Computed values

crystal, symmetry, functional, average volume per atom [Å³ per atom]
Cu24As7PoS31Cl, #8, r2SCANh, 18.4